Cu4Mg3Zr in R-3m, #166 was studied in r2SCAN, where its bulk modulus equals 88 GPa.
Within r2SCAN, As2Si2Y5 in Cmce, #64 is found to have an electrons per atom (filled shells, As 4p) of 4.0 and a band centre from the Fermi level (filled shells, As 4p) of -3.18 eV.
Within r2SCAN, Ga3MnRh2Ti3 in P-62m, #189 is found to have an elastic constant (C11) of 307 GPa, an elastic constant (C12) of 138 GPa, an elastic constant (C13) of 105 GPa, an elastic constant (C33) of 251 GPa and an elastic constant (C44) of 56.5 GPa.
C7H6N4NiS2 in P21/c was studied in r2SCAN+rVV10, where its hole mass (along b) equals 1.7 m_e.
Hf3In4 in P4/mbm, #127 was studied in r2SCAN, where its reflectance (450 nm) equals 57 %, its reflectance (550 nm) equals 60 %, its reflectance (633 nm) equals 54 % and its reflectance (650 nm) equals 54 %.
Within r2SCAN, MgRh2Y3 in Ibam, #72 is found to have a formation energy of -0.58 eV/atom.
Ag8In4Sr in I4/mmm, #139 was studied in r2SCAN, where its states at the Fermi level per eV per atom of its element (Sr 4d) equals 0.61, its states at the Fermi level per eV per atom of its element (Ag 4d) equals 0.047, its states at the Fermi level per eV per atom of its element (In 5s) equals 0.086 and its states at the Fermi level per eV per atom of its element (In 5p) equals 0.46.
Within r2SCAN, YIrGa4 in Cmcm is found to have an interband ε2 (0.5 eV) of 48, an interband ε2 (0.75 eV) of 44, an interband ε2 (1 eV) of 44, an interband ε2 (1.25 eV) of 34, an interband ε2 (1.5 eV) of 29 and an interband ε2 (2 eV) of 23.
Within r2SCAN, CuFe2Ni6 in C2/m, #12 is found to have a bulk modulus of 204 GPa.
CS2Y3 in C2/m, #12 was studied in r2SCAN, where its colour CIELAB (L*) equals 55, its colour CIELAB (a*) equals -6, its colour CIELAB (b*) equals -4 and its colour CIELAB (C*) equals 8.
In3RuSc in Pm-3m, #221 was studied in r2SCAN, where its quadrupole coupling size (Ru) equals 7.36 MHz and its highest NQR line (Ru) equals 2.21 MHz.
MoTe2 in P-6m2, #187 was studied in r2SCAN+rVV10 (remark: elastically unstable), where its elastic constant (C11) equals 116 GPa, its elastic constant (C12) equals 27.7 GPa, its elastic constant (C13) equals 5.2 GPa, its elastic constant (C33) equals 31.4 GPa and its elastic constant (C44) equals -7.1 GPa.